fluorine interstitial solute in the (114)[1-10] symmetric tilt grain boundary of WSi2 with the C11b structure, area per solute atom of 0.82 nm² by PBEsol (remark: not checked against measurements) -> energy of the solute at its most stable segregation site minus that at an interstitial site in bulk WSi2 -3.27 eV